{"formula": "Ni₆CoFe", "sg": "No. 123", "xc": "r2SCAN", "single-crystal elastic constant C11 [GPa]": 371, "single-crystal elastic constant C12 [GPa]": 94.1, "single-crystal elastic constant C13 [GPa]": 172, "single-crystal elastic constant C33 [GPa]": 300, "single-crystal elastic constant C44 [GPa]": 136, "single-crystal elastic constant C66 [GPa]": 67.1}
{"formula": "GaRhTh", "sg": "No. 189", "xc": "r2SCAN", "single-crystal elastic constant C11 [GPa]": 167, "single-crystal elastic constant C12 [GPa]": 85.9, "single-crystal elastic constant C13 [GPa]": 114, "single-crystal elastic constant C33 [GPa]": 203, "single-crystal elastic constant C44 [GPa]": 46.8}
{"formula": "Ca₅BaTe₆", "sg": "No. 12", "xc": "r2SCAN+rVV10", "single-crystal elastic constant C44 [GPa]": 31.8, "single-crystal elastic constant C55 [GPa]": 32.3, "single-crystal elastic constant C66 [GPa]": 24.9, "single-crystal elastic constant C15 [GPa]": -10.1, "single-crystal elastic constant C25 [GPa]": 9.8, "single-crystal elastic constant C35 [GPa]": -0.2}
{"formula": "Tm₄Te₄O₂₆S₄", "sg": "No. 2", "xc": "r2SCAN", "single-crystal elastic constant C44 [GPa]": 17.1, "single-crystal elastic constant C55 [GPa]": 23.7, "single-crystal elastic constant C66 [GPa]": 38.0, "single-crystal elastic constant C14 [GPa]": -4.1, "single-crystal elastic constant C15 [GPa]": -1.2, "single-crystal elastic constant C16 [GPa]": 15.0}